According to r²SCAN with HSE06 band edges, crystalline NiW/amorphous Al$_2$O$_3$, interfacial oxygen 4.5 nm⁻² (remark: a learned potential made the glass; doubtful) has a hole barrier of 3.864 eV.
At the r²SCAN with HSE06 band edges level, crystalline ScY/amorphous Al$_2$O$_3$ (remark: a learned potential made the glass; doubtful) shows a hole barrier of 4.965 eV.
According to r²SCAN with HSE06 band edges, crystalline Nb$_3$YC$_4$/amorphous Al$_2$O$_3$, interfacial oxygen 2 nm⁻² (remark: a learned potential made the glass; doubtful) has a hole barrier of 4.576 eV.
According to r²SCAN with HSE06 band edges, crystalline IrNb/amorphous ZrO$_2$, interfacial oxygen 7 nm⁻² (remark: a learned potential made the glass; doubtful) has a hole barrier of 3.343 eV.
At the r²SCAN with HSE06 band edges level, crystalline MoNbC$_2$/amorphous HfO$_2$, interfacial oxygen 4.5 nm⁻² (remark: a learned potential made the glass; doubtful) shows a hole barrier of 3.728 eV.
According to r²SCAN+rVV10 with HSE06 band edges, P-3m1 Co2AlSi2(01-11) on I4mm Pb2ZrTiO6(110) [perovskite (100)] (remark: this method failed a lab check: a barrier's change between two metals on one substrate) has a hole barrier of 2.94 eV.
At the r²SCAN with hybrid band edges level, amorphous Y0.6B0.4O1.5 on 4H-SiC (remark: a learned potential made the glass) shows a hole barrier of 2.404 eV.
At the r²SCAN with HSE06 band edges level, NbPd/amorphous SiO$_2$ (remark: a learned potential made the glass; doubtful) shows a hole barrier of 4.895 eV.
According to r²SCAN with HSE06 band edges, AlBe/amorphous HfO$_2$ (remark: a learned potential made the glass; doubtful) has a hole barrier of 4.342 eV.
According to r²SCAN with HSE06 band edges, Ag$_3$W/amorphous HfO$_2$ (remark: a learned potential made the glass; doubtful) has a hole barrier of 3.834 eV.
At the r²SCAN with HSE06 band edges level, largely disordered IrTi/amorphous Al$_2$O$_3$, interfacial oxygen 7 nm⁻² (remark: a learned potential made the glass; doubtful) shows a hole barrier of 3.82 eV.
At the r²SCAN with HSE06 band edges level, crystalline Mo$_3$NbN$_4$/amorphous Al$_2$O$_3$, interfacial oxygen 2 nm⁻² (remark: a learned potential made the glass; doubtful) shows a hole barrier of 4.015 eV.
At the r²SCAN with HSE06 band edges level, crystalline Zr/amorphous ZrO$_2$, interfacial oxygen 7 nm⁻² (remark: a learned potential made the glass; doubtful) shows a hole barrier of 4.295 eV.
According to r²SCAN with hybrid band edges, amorphous PN$_{0.24}$O$_{2.14}$/4H-SiC (remark: a learned potential made the glass) has a hole barrier of 1.253 eV.
At the r²SCAN with HSE06 band edges level, Nb$_3$Be/amorphous SiO$_2$ (remark: a learned potential made the glass; doubtful) shows a hole barrier of 5.124 eV.
At the r²SCAN with HSE06 band edges level, crystalline Ru3Hf on amorphous HfO2 (remark: a learned potential made the glass; doubtful) shows a hole barrier of 3.755 eV.
At the r²SCAN with hybrid band edges level, amorphous Si$_{0.8}$Y$_{0.2}$O$_{1.38}$N$_{0.35}$/GaN (remark: a learned potential made the glass) shows a hole barrier of 0.257 eV.
According to r²SCAN with HSE06 band edges, crystalline Mo$_3$V/amorphous Al$_2$O$_3$, interfacial oxygen 4.5 nm⁻² (remark: a learned potential made the glass; doubtful) has a hole barrier of 4.16 eV.
At the r²SCAN with HSE06 band edges level, largely disordered AlTl/amorphous ZrO$_2$, interfacial oxygen 7 nm⁻² (remark: a learned potential made the glass; doubtful) shows a hole barrier of 4.044 eV.
According to r²SCAN with HSE06 band edges, crystalline Mo$_3$AlN$_4$/amorphous ZrO$_2$ (remark: a learned potential made the glass; doubtful) has a hole barrier of 4.205 eV.
At the r²SCAN with hybrid band edges level, amorphous Nb$_{0.6}$Si$_{0.4}$O$_{2.3}$/GaN (remark: a learned potential made the glass) shows a hole barrier of 1.905 eV.
At the r²SCAN with hybrid band edges level, amorphous Zr0.6Ge0.4O2 on 4H-SiC (remark: a learned potential made the glass) shows a hole barrier of 2.58 eV.
According to r²SCAN with HSE06 band edges, RhRu/amorphous Al$_2$O$_3$ (remark: a learned potential made the glass; doubtful) has a hole barrier of 3.82 eV.
According to r²SCAN with HSE06 band edges, Mo$_3$W/amorphous ZrO$_2$ (remark: a learned potential made the glass; doubtful) has a hole barrier of 3.926 eV.